Calculated properties

AgCdGaTe3 [Cc]; PBEsol0 (remark: doubtful: it includes the strain energy of another functional's geometry); ΔE relative to the Cm ordered structure (71% unlike pairs) -0.749 meV/atom